Computed values

[r2SCAN + T-matrix and Boltzmann transport] beta-silicon nitride, aluminum replacing silicon, neutral, 1 unpaired electron, 1e20 defects/cm³, averaged over directions (remark: this method missed its lab check; leaves out scattering by the defect's spin or reorientation; this method makes the pure crystal's conductivity far too high; sensitive to a small gap between the defect's levels): added thermal resistivity at 300 K = 3.2 m K/kW